Computed values

Q: What does r²SCAN+rVV10 give for the reaction Si-H + CH3OH → Si-OCH3 + H2 of one molecule with one Si-H bond in a-SiCN:H (39 at.% H, Si36N22C28H54) (at one 1.5 Å bond picked for a low transition state, with the attacked Si bonded to 2 H, 1 N and 1 C, and the leaving H to 1 Si, in the product) (remark: the glass is a bond-switching model)?
A: The Bader atomic charge Q of the attacked silicon centre is 2.94 e and the partial charge (Bader) on the molecule's O is -1.38 e.

Task: estimate the r²SCAN+rVV10 result for the reaction Si-C + H2O → Si-OH + H-C of one molecule with one Si-C bond in amorphous SiOCN with 11% H (modelled as Si40O40N18C10H14) (at one 1.86 Å bond picked as typical, with the attacked Si bonded to 2 O, 1 N and 1 C, and the leaving C to 2 H and 2 Si at angles of 109°, 110° and 112° to the bond, at the transition state) (remark: the glass is a bond-switching model).
Answer: Bader atomic charge Q of the attacked silicon centre 3.16 e, QTAIM charge of the leaving C atom -1.31 e, partial charge (Bader) on the molecule's O -1.39 e and net Bader charge on the transferring H 0.47 e

Q: What does r²SCAN+rVV10 give for the reaction Si-O + HF → Si-F + H-O of one molecule with one Si-O bond in methylated silica glass (SiCOH) with three Si atoms for every two methyl groups (simulation cell Si27C18O45H54) (at one 1.63 Å bond picked for a low transition state, with the attacked Si bonded to 3 O and 1 C, and the leaving O to 2 Si at an angle of 134° to the bond, with the molecule beside it, before it reacts) (remark: the glass is a bond-switching model)?
A: The Bader atomic charge Q of the attacked silicon centre is 3.14 e, the QTAIM charge of the leaving O atom is -1.64 e, the partial charge (Bader) on the molecule's F is -0.80 e and the net Bader charge on the transferring H is 0.75 e.

Q: What does r²SCAN+rVV10 give for the reaction Si-O + NH3 → Si-NH2 + H-O of one molecule with one Si-O bond in hybrid organosilica glass (SiCOH) with CH2 substituted for one in four bridging oxygens (simulation cell Si32C16O48H32) (at one 1.62 Å bond picked for a low product, with the attacked Si bonded to 4 O, and the leaving O to 2 Si at an angle of 131° to the bond, at the transition state) (remark: the glass is a bond-switching model)?
A: The Bader atomic charge Q of the attacked silicon centre is 3.25 e, the QTAIM charge of the leaving O atom is -1.54 e, the partial charge (Bader) on the molecule's N is -1.53 e and the net Bader charge on the transferring H is 0.65 e.

Task: estimate the r²SCAN+rVV10 result for the reaction Si-O + H2O → Si-OH + H-O of one molecule with one Si-O bond in low-density a-SiO2 (at one 1.63 Å bond picked as typical, with the attacked Si bonded to 4 O, and the leaving O to 2 Si at an angle of 136° to the bond, before the molecule comes) (remark: the glass is a bond-switching model).
Answer: Bader atomic charge Q of the attacked silicon centre 3.26 e and QTAIM charge of the leaving O atom -1.63 e

Q: What does r²SCAN+rVV10 give for the reaction Si-F + HF → Si-F + HF of one molecule with one Si-F bond in FSG (SiOF) with 7 at.% F (modeled as Si36F8O68) (at one 1.59 Å bond picked as typical, with the attacked Si bonded to 1 F and 3 O, and the leaving F to 1 Si, in the product) (remark: the glass is a bond-switching model)?
A: The Bader atomic charge Q of the attacked silicon centre is 3.28 e and the partial charge (Bader) on the molecule's F is -0.85 e.

Q: What does r²SCAN+rVV10 give for the reaction Si-O + H2 → Si-H + H-O of one molecule with one Si-O bond in amorphous SiOC (9 at.% C, no H, modeled as Si42C10O64) (at one 1.7 Å bond picked for a low transition state, with the attacked Si bonded to 3 O and 1 C, and the leaving O to 2 Si at an angle of 125° to the bond, before the molecule comes) (remark: the glass is a bond-switching model)?
A: The Bader atomic charge Q of the attacked silicon centre is 3.09 e and the QTAIM charge of the leaving O atom is -1.61 e.

Task: estimate the r²SCAN+rVV10 result for the reaction Si-Si + HF → Si-F + H-Si of one molecule with one Si-Si bond in silicon-rich hydrogenated amorphous silicon nitride (SiN:H) with 13% H (modelled as Si52N56H16) (at one 2.34 Å bond picked as typical, with the attacked Si bonded to 3 N and 1 Si, and the leaving Si to 3 N and 1 Si at angles of 94°, 101° and 129° to the bond, with the molecule beside it, before it reacts) (remark: the glass is a bond-switching model).
Answer: Bader atomic charge Q of the attacked silicon centre 2.40 e, QTAIM charge of the leaving Si atom 2.24 e, partial charge (Bader) on the molecule's F -0.81 e and net Bader charge on the transferring H 0.67 e

Q: What does r²SCAN+rVV10 give for the reaction Si-H + H2O → Si-OH + H2 of one molecule with one Si-H bond in hydrogenated amorphous silicon carbide (SiC:H) with 42% H (modelled as Si40C44H60) (at one 1.49 Å bond picked for a low transition state, with the attacked Si bonded to H at 1.49, C at 1.85, C at 1.93 and C at 1.97 Å, and the leaving H to 1 Si, before the molecule comes) (remark: the glass is a bond-switching model)?
A: The Bader atomic charge Q of the attacked silicon centre is 2.66 e and the QTAIM charge of the leaving H atom is -0.67 e.

Q: What does r²SCAN+rVV10 give for the reaction Si-OH + H2O → Si-OH + H2O of one molecule with one Si-OH bond in non-crystalline SiO2 with 1 mol of OH per 6 mol of Si (simulation cell Si36O75H6) (at one 1.61 Å bond picked for a low transition state, with the attacked Si bonded to 4 O, and the leaving O to 1 H and 1 Si at an angle of 120° to the bond, at the transition state) (remark: the glass is a bond-switching model)?
A: The Bader atomic charge Q of the attacked silicon centre is 3.27 e, the QTAIM charge of the leaving O atom is -1.37 e, the partial charge (Bader) on the molecule's O is -1.42 e and the net Bader charge on the transferring H is 0.66 e.

Task: estimate the r²SCAN+rVV10 result for the reaction Si-O + H2O → Si-OH + H-O of one molecule with one Si-O bond in organosilicate glass (SiCOH) with CH3/Si = 1/3 (Si30C10O55H30 model) (at one 1.62 Å bond picked for a low transition state, with the attacked Si bonded to 4 O, and the leaving O to 2 Si at an angle of 122° to the bond, with the molecule beside it, before it reacts) (remark: the glass is a bond-switching model).
Answer: Bader atomic charge Q of the attacked silicon centre 3.26 e, QTAIM charge of the leaving O atom -1.63 e, partial charge (Bader) on the molecule's O -1.24 e and net Bader charge on the transferring H 0.61 e

Task: estimate the r²SCAN+rVV10 result for the reaction Si-H + HF → Si-F + H2 of one molecule with one Si-H bond in amorphous silicon nitride with 20 at.% incorporated H (SiN:H, simulated as Si44N62H26) (at one 1.49 Å bond picked as typical, with the attacked Si bonded to 1 H and 3 N, and the leaving H to 1 Si, with the molecule beside it, before it reacts) (remark: the glass is a bond-switching model).
Answer: Bader atomic charge Q of the attacked silicon centre 2.99 e, QTAIM charge of the leaving H atom -0.69 e, partial charge (Bader) on the molecule's F -0.79 e and net Bader charge on the transferring H 0.70 e

Task: estimate the r²SCAN+rVV10 result for the reaction Si-O + HCl → Si-Cl + H-O of one molecule with one Si-O bond in glassy Si2N2O (at one 1.63 Å bond picked as typical, with the attacked Si bonded to 2 O and 2 N, and the leaving O to 2 Si at an angle of 135° to the bond, before the molecule comes) (remark: a learned potential made the glass).
Answer: Bader atomic charge Q of the attacked silicon centre 3.20 e and QTAIM charge of the leaving O atom -1.64 e

Task: estimate the r²SCAN+rVV10 result for the reaction Si-O + H2 → Si-H + H-O of one molecule with one Si-O bond in borophosphosilicate glass with three B and two P to 14 Si (modelled as Si28B6P4O75) (at one 1.61 Å bond picked for a low transition state, with the attacked Si bonded to 4 O, and the leaving O to 2 Si at an angle of 149° to the bond, with the molecule beside it, before it reacts) (remark: the glass is a bond-switching model).
Answer: Bader atomic charge Q of the attacked silicon centre 3.28 e, QTAIM charge of the leaving O atom -1.62 e, Bader effective charge of the attacking H atom from the molecule -0.05 e and net Bader charge on the transferring H 0.05 e